First-principles data

r2SCAN run on a-InGaZnO4 cooled at a rate of 270 × 10¹² K/s, O atom (bonded to 3 Ga; 3.02 Å from the defect) at an O vacancy (charge 0; the missing O was bonded to 1 Ga and 2 Zn; nearest metals Ga at 1.5 Å, Zn at 1.7 Å, Zn at 1.9 Å, Ga at 2.7 Å and Ga at 2.7 Å) (remark: such values missed their lab check; a learned potential made the glass; includes a lasting rearrangement of the glass) finished: ¹⁷O quadrupolar coupling constant C_Q = -3.57 MHz, electric field gradient asymmetry parameter = 0.75